Calculations on ordered In₀.₅Ga₀.₅S (P6₃mc) with DFT-r2SCAN (remark: doubtful: it includes the strain energy of another functional's geometry) yield a heat of formation of -0.7 eV atom⁻¹.

With rSCAN, we obtain for V(Sn)⁰ in ordered Sn₀.₁₂₅Ge₀.₁₂₅Si₀.₇₅ (R3m) (32-atom cell) (remark: doubtful: the moment doesn't fit the electron count, so bands are partly filled on this k-mesh) a total spin magnetic moment of the cell of 1.393 μB and a max. atomic spin moment ms of 0.155 μB.

With DFT-PBE, we obtain for L12 Pd₃Fe a net magnetic moment μ of 1.1 Bohr magnetons per atom. In the lab, it shows a saturation moment per atom of 1.1 μB (Cu3Au type, polycrystal, atomically ordered, extrapolated to 0 K, magnetisation).

With HSE06@PBE, we obtain for a two-dimensional structure of ordered In₀.₂₅Ga₀.₇₅Se (Cm) (1 layer) a calculated E_gap of 2.6 eV.

Calculations on the (100) surface of Cu2GaBSe4 (I-4) (10.8 Å film) with DFT-PBEsol yield an ionisation energy of 5.3 eV.

Calculations on Al substituting for Ti in ZnTiO3 (Pna21) (1 in 8) with DFT-HSE06 yield a calculated largest spacing between adjacent energy levels near the Fermi level of 3.855 eV, a calculated energy gap between occupied and unoccupied states of 0.420 eV, a total spin magnetic moment of the cell of 1 μB and a max. atomic spin moment ms of 0.453 μB. In the lab, undoped ZnTiO3 (R-3) shows a band gap of 3.1 eV.

Calculations on a neutral Ge vacancy (site 6 of 6) in Ge3Si (P3m1) (32-atom cell, Ge-rich) with DFT (LDA) (remark: doubtful) yield a formation energy of 2.4 eV.

Calculations on Bi₃SbSeTe₅ (Cm) with PET-MAD-S 1.6 (machine-learned potential) (remark: without LO-TO splitting) yield a maximum zone-center phonon frequency (no LO-TO splitting) of 164 cm^-1.